First-principles data

formula	case	method	remark	polar displacement of the metals along the metal-oxygen chain axis [Å]
single-layer NbOCl$_2$ with the NbOI$_2$-type structure	ε = +4% along the halide-bridged direction, metal-oxygen chain axis held fixed, relaxed from a polar initial structure	r2SCAN	the same calculation in r2SCAN+rVV10 missed its lab check	0.130